Simulation summary

compound; symmetry; functional; result
CdBrCl; #160; HSE06+D3; formation energy -1.14 eV/atom
vaterite CaCO3 (C2 model); -; r²SCAN; theoretical band gap 5.77 eV